Within unimolecular rate theory on ωB97M-V//PBE0-D3(BJ), gaseous CH2NH (10 Pa in N$_{2}$ diluent (100 Pa)) (remark: this method missed its lab check on main-group rates) is found to have a log10 of the upper limit to the total single-step unimolecular decomposition rate in s⁻¹ at 100 °C of -38.0, a log10 of the upper limit to the total single-step unimolecular decomposition rate in s⁻¹ at 200 °C of -27.4, a log10 of the upper limit to the total single-step unimolecular decomposition rate in s⁻¹ at 300 °C of -20.4 and a log10 of the upper limit to the total single-step unimolecular decomposition rate in s⁻¹ at 400 °C of -15.6.
gaseous WO2 (10 Pa in N$_{2}$ diluent (100 Pa)) was studied in unimolecular rate theory on ωB97M-V//PBE0-D3(BJ) (remark: this method missed its lab check on main-group rates; unsure, as CCSD(T) disagrees; spin-contaminated; spin-orbit coupling is treated only roughly; a ground state's spin is unsure), where its log10 of the upper limit to the total single-step unimolecular decomposition rate in s⁻¹ at 100 °C equals -78.1, its log10 of the upper limit to the total single-step unimolecular decomposition rate in s⁻¹ at 200 °C equals -59.6, its log10 of the upper limit to the total single-step unimolecular decomposition rate in s⁻¹ at 300 °C equals -47.5 and its log10 of the upper limit to the total single-step unimolecular decomposition rate in s⁻¹ at 400 °C equals -39.0.
gaseous Ir(hfac)(CO)2 (10 Pa in 100 Pa of N2, hfac: hexafluoroacetylacetonate) was studied in unimolecular rate theory on r2SCAN-D4//PBE0-D3(BJ) (remark: the same calculation in ωB97M-V missed its lab check on main-group rates), where its log10 of the upper limit to the total single-step unimolecular decomposition rate in s⁻¹ at 100 °C equals -19.3, its log10 of the upper limit to the total single-step unimolecular decomposition rate in s⁻¹ at 200 °C equals -12.3, its log10 of the upper limit to the total single-step unimolecular decomposition rate in s⁻¹ at 300 °C equals -7.7, its log10 of the upper limit to the total single-step unimolecular decomposition rate in s⁻¹ at 400 °C equals -4.5 and its lower bound on the temperature at which the total one-step unimolecular decomposition rate reaches 0.01 s⁻¹ equals 495 °C.
Within unimolecular rate theory on PBE0-D3(BJ), gaseous TiCl4 (10 Pa in N$_{2}$ diluent (100 Pa)) (remark: the same calculation in ωB97M-V missed its lab check on main-group rates) is found to have a log10 of the upper limit to the total single-step unimolecular decomposition rate in s⁻¹ at 100 °C of -34.4, a log10 of the upper limit to the total single-step unimolecular decomposition rate in s⁻¹ at 200 °C of -23.9, a log10 of the upper limit to the total single-step unimolecular decomposition rate in s⁻¹ at 300 °C of -17.2 and a log10 of the upper limit to the total single-step unimolecular decomposition rate in s⁻¹ at 400 °C of -12.6.